Calculated properties

1. ZrGe₂Si₃N₈ in #166: PET-OMat-S (machine-learned potential) elastic Debye temperature 855.7 K
2. ordered KMg₀.₅Zn₀.₅F₃ in #225: SevenNet-l3i5 (machine-learned potential) elastic Debye temperature 457.7 K
3. ordered Mg₀.₂₅Zn₀.₇₅SiO₃ in #5: DFT (PBEsol) elastic Debye temperature 554.6 K
4. ordered HgTe₀.₅S₀.₅ in #115: PET-OMat-S (machine-learned potential) elastic Debye temperature 140.8 K
5. ordered Cd₀.₂₅Zn₀.₇₅O in #8: DFT (PBEsol) elastic Debye temperature 321.3 K
6. Mg₃SbAs in #67: DFT (PBEsol) elastic Debye temperature 297.1 K
7. Zn₂SO in #115: DFT (PBE) elastic Debye temperature 365.6 K
8. Mn₃CuAu₂Sn₂ in #38: MACE-MPA-0 (machine-learned potential) elastic Debye temperature 201.5 K
9. HfSn₂SiO₈ in #2: MACE-MPA-0 (machine-learned potential) elastic Debye temperature 579.4 K
10. IrNiSi₂ in #26: DFT (PBE) elastic Debye temperature 402.2 K
11. ordered LaNi₄Al₀.₅Ga₀.₅ in #187: PET-OMat-S (machine-learned potential) elastic Debye temperature 352.6 K
12. InGa2AlS6 in R3: PET-OMat-S+D3(BJ) (machine-learned potential) elastic Debye temperature 335.3 K
13. InAlO3 in Cm: MACE-MPA-0+D3(BJ) (machine-learned potential) elastic Debye temperature 482.9 K
14. ordered Sc₀.₆₂₅In₀.₃₇₅N in #35: PET-MAD-S 1.6+D3(BJ) (machine-learned potential) elastic Debye temperature 674.1 K
15. ordered HfGe₀.₅Si₁.₅N₄ in #6: PET-OMAD-S (machine-learned potential) elastic Debye temperature 451.0 K
16. ordered BiSeI₀.₅Br₀.₅ in #31: PET-OMAD-S (machine-learned potential) elastic Debye temperature 109.6 K
17. Ba₂Bi₂O₂Se₃ in #12: DFT (PBEsol) elastic Debye temperature 206.3 K
18. Sb2ScFeO6 in R3m: SevenNet-0 (machine-learned potential) (remark: not the ground state) elastic Debye temperature 300.2 K
19. HfWO₄ in #65: DFT (PBEsol) elastic Debye temperature 418.0 K
20. Mo₆C₅ in #12: DFT (PBEsol) elastic Debye temperature 569.1 K
21. Cu₂Ag₂SO in #35: MACE-MPA-0 (machine-learned potential) elastic Debye temperature 108.3 K
22. L10 CuNi in P4/mmm: MACE-MPA-0 (machine-learned potential) elastic Debye temperature 396.3 K
23. ordered Ga₀.₅Al₀.₅InO₃ in #8: MACE-MPA-0 (machine-learned potential) elastic Debye temperature 385.6 K
24. In₂AlPSb₂ in #156: DFT (PBEsol) elastic Debye temperature 231.8 K